[r2SCAN] Zr2Al2C3 (zirconium aluminum carbide) in R-3m: shear modulus = 140 GPa, Young's modulus = 338 GPa
[r2SCAN] α-titanium(II) oxide: shear modulus = 122 GPa, Young's modulus = 306 GPa
[PBE] Hf-Ti-Mo compound HfTi2Mo2 in R-3m: shear modulus = 57 GPa, Young's modulus = 152 GPa
[r2SCAN+rVV10] KIr3Te6 (potassium iridium telluride) in R-3, spin polarisation off: shear modulus = 11.2 GPa, Young's modulus = 29 GPa
[r2SCAN+U] Cu3Fe5O12 (copper iron oxide) in Im-3: shear modulus = 68 GPa, Young's modulus = 182 GPa
[r2SCAN+rVV10] Ca5Ga2As6 (calcium gallium arsenide) in Pbam: shear modulus = 39 GPa, Young's modulus = 95 GPa
[r2SCAN] Ba2Rh2IrB2 (barium rhodium iridium boride) in Cmcm: shear modulus = 43 GPa, Young's modulus = 115 GPa
[r2SCAN] HfIr2B2 (hafnium iridium boride) in Fddd: shear modulus = 77 GPa, Young's modulus = 208 GPa